Formula & Space group & Method & Remark & Energy at which direct absorption first reaches 1 per micrometre [eV] & Computed onset energy in excess of the band gap Eg [eV] & Energy at which direct absorption first reaches 10 per micrometre [eV] & Direct absorption coefficient at 589 nm [per μm] & Ideal solar conversion efficiency of a 0.5 micron thick PV cell without phonon-assisted absorption [%] \\
\hline
ordered Hg₀.₅Cd₀.₅Br₂ & P4̄m2, tetragonal & r2SCAN+rVV10 shifted to the HSE06 gap & - & 2.88 & 0.03 & 3.61 & 0.00 & 5.8 \\
CsCeIn₂Br₆ (cesium cerium indium bromide) & R3, rhombohedral & r2SCAN+U shifted to the HSE06 gap & - & 3.94 & 0.29 & 5.21 & 0.00 & 0.1 \\
NiSb2F8 & C2/c & r2SCAN+U shifted to the HSE06 gap & - & 5.87 & 0.10 & 6.52 & 0.00 & 0.0 \\
Rb4Sm3BiS8 & R-3m & r2SCAN+rVV10 shifted to the HSE06 gap & 4f levels left out & 3.53 & 0.43 & 3.95 & 0.00 & 1.0 \\
PbZnBr₄ (lead zinc bromide) & I4₁/amd, tetragonal & r2SCAN+rVV10 shifted to the HSE06 gap & - & 4.24 & 0.01 & 4.31 & 0.00 & 0.0 \\
CrBr₂·2H₂O & C2/m, monoclinic & r2SCAN+U+rVV10 shifted to the HSE06 gap & - & 3.04 & 0.22 & 5.67 & 0.00 & 3.6 \\
SrZrF6 & Cmme & r2SCAN shifted to the HSE06 gap & - & 8.89 & 0.17 & 9.07 & 0.00 & 0.0 \\
Bi(IO₃)₃ & P2₁/c, monoclinic & r2SCAN shifted to the HSE06 gap + SOC & - & 4.05 & 0.11 & 4.28 & 0.00 & 0.0 \\
C₁₃H₂₂B₂N₂Zn & P1̄, triclinic & r2SCAN+rVV10 shifted to the HSE06 gap & - & 5.12 & 0.08 & 5.25 & 0.00 & 0.0 \\
larnite (Ca₂SiO₄) & - & r2SCAN shifted to the HSE06 gap & - & 7.35 & 0.70 & 7.69 & 0.00 & 0.0 \\
RbPrBeF₆ (rubidium praseodymium beryllium fluoride) & P2₁/m, monoclinic & r2SCAN shifted to the HSE06 gap & 4f levels left out & 9.72 & 0.18 & 10.18 & 0.00 & 0.0 \\
Ba2Zn2(PO4)2(TeO3) & P21/c & r2SCAN shifted to the HSE06 gap & - & 5.69 & 0.06 & 5.78 & 0.00 & 0.0 \\